Computed values

trigonal Sc4SnCN2 in P3m1; DFT-PBEsol; bulk resistivity at room temperature: 29 μΩ·cm